DFT results

free-standing 8-cation-layer (11-20) slab of hexagonal P-3m1 La<sub>2</sub>O<sub>3</sub>, 2 adsorbed HF per face per 41 Å² surface unit cell, indices based on a 3.9 × 3.9 × 6.1 Å unit cell
functional: r2SCAN+rVV10
remark: not checked against measurements
surface stress along the 6.08 Å cell edge (tensile positive): -0.13 N/m
tension-positive surface stress at right angles to the cell's 6.08 Å side: 2.05 N/m
abs. shear surface stress (along the 6.08 Å cell axis): 0.11 N/m